{"formula": "Ti(N(CH₃)₂)Cl₂ adsorbed on a (110)-oriented, aluminum-terminated Al₃Ti substrate", "xc": "rev-vdW-DF2", "net Bader charge on the adsorbate [e]": -0.80, "work function change on adsorption (one adsorbate per 1.4 nm²) [eV]": -0.14, "highest harmonic wavenumber of the adsorbate [cm-1]": 3000}
{"formula": "CpH adsorbed on hydroxylated α-Al2O3(0001), with 15.3 bridging OH per nm²", "case": "coverage 0.73 per nm², intact", "xc": "r2SCAN+rVV10", "net Bader charge on the adsorbate [e]": 0.03, "vacuum level shift on adsorption [eV]": 0.02}
{"formula": "SiBr adsorbed on Si-terminated tetragonal MoSi2(112) precovered with 12.1 O per nm²", "case": "1.24 nm² cell", "xc": "rev-vdW-DF2", "remark": "the surface itself rearranges; the layer has a lower arrangement that the search missed; may include a further rebuilding of the surface", "net Bader charge on the adsorbate [e]": -0.04, "work function change on adsorption [eV]": -0.06, "highest harmonic wavenumber of the adsorbate [cm-1]": 329}
{"formula": "Ta((CH3)3CN)(NH) adsorbed on N-terminated ε-TaN(10-11)", "xc": "rev-vdW-DF2", "net Bader charge on the adsorbate [e]": -0.48, "work function change on adsorption (one adsorbate per 1.12 nm²) [eV]": -0.71, "highest harmonic wavenumber of the adsorbate [cm-1]": 3418}
{"formula": "SiH4 adsorbed on hydroxylated wurtzite ZnO(0001), with 5.6 bridging OH per nm²", "case": "coverage 0.92 per nm², intact", "xc": "r2SCAN+rVV10", "remark": "the slab has an unscreened polarization field; at best metastable, as a reacted form is lower in r2SCAN+rVV10; a bond of the surface opens", "net Bader charge on the adsorbate [e]": 0.22, "vacuum level shift on adsorption [eV]": 0.97}
{"formula": "tricarbonyl(2,3-dimethylbutadiene)ruthenium adsorbed on W(110), with half a layer of O in threefold hollows (2×1)", "case": "coverage 0.88 per nm², intact", "xc": "r2SCAN+rVV10", "remark": "at best metastable, as a reacted form is lower in r2SCAN+rVV10", "net Bader charge on the adsorbate [e]": -1.53, "work function change on adsorption [eV]": -0.94}
{"formula": "BuOH adsorbed on 4H-SiC(0001), with one OH on each top Si atom", "case": "coverage 1.02 per nm², intact", "xc": "r2SCAN+rVV10", "remark": "an idealized termination", "net Bader charge on the adsorbate [e]": 0.03, "vacuum level shift on adsorption [eV]": -0.18}
{"formula": "surface-bound Hf(N(CH₃)₂)(NH₂) on HfN (100), Hf/N-terminated", "xc": "rev-vdW-DF2", "remark": "the program warned about an electronic state", "net Bader charge on the adsorbate [e]": -0.29, "work function change on adsorption (one adsorbate per 1.03 nm²) [eV]": -0.22, "highest harmonic wavenumber of the adsorbate [cm-1]": 3392}
{"formula": "CCCCC adsorbed on Al/Ni-terminated NiAl(110)", "xc": "rev-vdW-DF2", "net Bader charge on the adsorbate [e]": -2.67, "work function change on adsorption (one adsorbate per 0.94 nm²) [eV]": 0.04, "highest harmonic wavenumber of the adsorbate [cm-1]": 1687}
{"formula": "MoO₂Cl₂ on Zn-precovered Mo(110) (14.3 Zn/nm²)", "case": "1.12 nm² cell", "xc": "rev-vdW-DF2", "net Bader charge on the adsorbate [e]": -1.05, "work function change on adsorption [eV]": 0.44, "highest harmonic wavenumber of the adsorbate [cm-1]": 815}
{"formula": "AlMe2Cl adsorbed on α-cristobalite SiO2(101) with 4.9 NH2 per nm²", "case": "coverage 0.61 per nm², intact", "xc": "r2SCAN+rVV10", "remark": "the surface is metastable, as it has a lower form", "net Bader charge on the adsorbate [e]": -0.01, "vacuum level shift on adsorption [eV]": 1.00}
{"formula": "RuO(CH2CHCHCH2) adsorbed on Ru(0001)", "xc": "rev-vdW-DF2", "net Bader charge on the adsorbate [e]": -0.70, "work function change on adsorption (one adsorbate per 1.02 nm²) [eV]": -0.69, "highest harmonic wavenumber of the adsorbate [cm-1]": 3054}
{"formula": "Co(CH3NC(CH3)NCH2)(Me-amd) adsorbed on Co(0001)", "case": "Me-amd: N,N'-dimethylacetamidinate", "xc": "rev-vdW-DF2", "net Bader charge on the adsorbate [e]": -0.89, "work function change on adsorption (one adsorbate per 1.33 nm²) [eV]": -1.49, "highest harmonic wavenumber of the adsorbate [cm-1]": 3035}
{"formula": "CCHCHO adsorbed on the Cu(111) surface", "xc": "rev-vdW-DF2", "net Bader charge on the adsorbate [e]": -0.75, "work function change on adsorption (one adsorbate per 0.9 nm²) [eV]": -0.48, "highest harmonic wavenumber of the adsorbate [cm-1]": 3015}
{"formula": "OH adsorbed on Si-terminated IrSi(011) (axes b < a < c)", "xc": "rev-vdW-DF2", "net Bader charge on the adsorbate [e]": -0.80, "work function change on adsorption (one adsorbate per 1.57 nm²) [eV]": 0.00, "highest harmonic wavenumber of the adsorbate [cm-1]": 3695}
{"formula": "WOCl₄ adsorbed on H-terminated Si(100)-(2×1) with one H per dimer atom", "case": "coverage 0.85 per nm², intact", "xc": "r2SCAN+rVV10", "remark": "the gap nearly closes, so it's sensitive to the cell and method", "net Bader charge on the adsorbate [e]": -0.10, "vacuum level shift on adsorption [eV]": 0.53}
{"formula": "SiClCH2CHCH2 adsorbed on Ni-terminated δ-Ni2Si(100) (axes b < a < c)", "xc": "rev-vdW-DF2", "net Bader charge on the adsorbate [e]": 0.02, "work function change on adsorption (one adsorbate per 1.05 nm²) [eV]": -0.39, "highest harmonic wavenumber of the adsorbate [cm-1]": 3094}
{"formula": "CH2NC adsorbed on Si-terminated Mo5Si3(110)", "xc": "rev-vdW-DF2", "net Bader charge on the adsorbate [e]": -0.46, "work function change on adsorption (one adsorbate per 1.01 nm²) [eV]": -0.65, "highest harmonic wavenumber of the adsorbate [cm-1]": 3089}
{"formula": "BCl₃ on the bare titanium (0001) surface", "case": "coverage 0.84 per nm², intact", "xc": "r2SCAN+rVV10", "remark": "the slab's magnetism is unchecked; the slab's magnetism is probably much exaggerated; at best metastable, as a reacted form is lower in r2SCAN+rVV10; some Bader basins are ill defined", "net Bader charge on the adsorbate [e]": -1.32}
{"formula": "SiH4 adsorbed on fluorinated rutile GeO2(110), with 5.6 terminal F and 5.6 bridging F per nm²", "case": "coverage 0.93 per nm², intact", "xc": "r2SCAN+rVV10", "net Bader charge on the adsorbate [e]": 0.03, "vacuum level shift on adsorption [eV]": -0.03}
{"formula": "CH₂CHCO adsorbed on the Rh(111) surface", "xc": "rev-vdW-DF2", "net Bader charge on the adsorbate [e]": -0.46, "work function change on adsorption (one adsorbate per 1.01 nm²) [eV]": -0.25, "highest harmonic wavenumber of the adsorbate [cm-1]": 3032}
{"formula": "SiMe3(NHSiMe3) adsorbed on Ir(111), with a quarter layer of O in fcc hollows (2×2)", "case": "coverage 0.98 per nm², intact", "xc": "r2SCAN+rVV10", "net Bader charge on the adsorbate [e]": 0.18, "work function change on adsorption [eV]": -0.87}
{"formula": "atomic H adsorbed on Al-terminated θ-CuAl2(001) precovered with 4.1 CH3 per nm²", "case": "1.46 nm² cell", "xc": "rev-vdW-DF2", "remark": "the surface itself rearranges", "net Bader charge on the adsorbate [e]": -0.82, "work function change on adsorption [eV]": -0.01, "highest harmonic wavenumber of the adsorbate [cm-1]": 1672}
{"formula": "Zr(NMe2)4 adsorbed on bare monoclinic ZrO2(-111)", "case": "coverage 0.75 per nm², intact", "xc": "r2SCAN+rVV10", "remark": "at best metastable, as a reacted form is lower in r2SCAN+rVV10", "net Bader charge on the adsorbate [e]": 0.10, "vacuum level shift on adsorption [eV]": -0.55}
{"formula": "hydroxylated monoclinic HfO₂(1̄11) (2.3 terminal OH and 2.3 bridging OH per nm²) with adsorbed C₂H₂", "case": "coverage 0.76 per nm², intact", "xc": "r2SCAN+rVV10", "remark": "a bond of the surface opens; some Bader basins are ill defined", "net Bader charge on the adsorbate [e]": -0.05}
{"formula": "Ti(HBr)(NH2)Br adsorbed on N/Ti-terminated TiN(100)", "xc": "rev-vdW-DF2", "remark": "some starts fell apart, so it may be short-lived", "net Bader charge on the adsorbate [e]": -0.13, "work function change on adsorption (one adsorbate per 1.07 nm²) [eV]": 0.34, "highest harmonic wavenumber of the adsorbate [cm-1]": 3445}
{"formula": "BuPO3H2 adsorbed on bare β-Mo2N(001)", "case": "coverage 0.69 per nm², intact", "xc": "r2SCAN+rVV10", "remark": "partly dissociated, with a bond stretched by over 18%; the surface is metastable, as it has a lower form; at best metastable, as a reacted form is lower in r2SCAN+rVV10", "net Bader charge on the adsorbate [e]": -1.17, "work function change on adsorption [eV]": -0.14}
{"formula": "CCCC adsorbed on Si-terminated PtSi(011) (axes b < a < c)", "xc": "rev-vdW-DF2", "net Bader charge on the adsorbate [e]": -1.58, "work function change on adsorption (one adsorbate per 1.58 nm²) [eV]": 0.05, "highest harmonic wavenumber of the adsorbate [cm-1]": 1985}
{"formula": "AlBrI₃ adsorbed on the Al-terminated Al₃Ta(110) surface", "xc": "rev-vdW-DF2", "remark": "a bond is so stretched that an adsorbate may be little more than its pieces; some starts fell apart, so it may be short-lived", "net Bader charge on the adsorbate [e]": -1.67, "work function change on adsorption (one adsorbate per 1.4 nm²) [eV]": 0.77, "highest harmonic wavenumber of the adsorbate [cm-1]": 292}
{"formula": "SiIOH adsorbed on Si-terminated t-WSi₂(112)", "xc": "rev-vdW-DF2", "net Bader charge on the adsorbate [e]": -0.02, "work function change on adsorption (one adsorbate per 1.24 nm²) [eV]": -0.11, "highest harmonic wavenumber of the adsorbate [cm-1]": 3693}
{"formula": "AlCl3 adsorbed on bare InAs(110)", "case": "coverage 0.64 per nm², intact", "xc": "r2SCAN+rVV10", "net Bader charge on the adsorbate [e]": -0.05, "vacuum level shift on adsorption [eV]": 0.51}
{"formula": "Ta(N(CH₃)₂)* on Si-terminated TaSi₂(101̄2)", "xc": "rev-vdW-DF2", "net Bader charge on the adsorbate [e]": 0.78, "work function change on adsorption (one adsorbate per 1.53 nm²) [eV]": -0.65, "highest harmonic wavenumber of the adsorbate [cm-1]": 3015}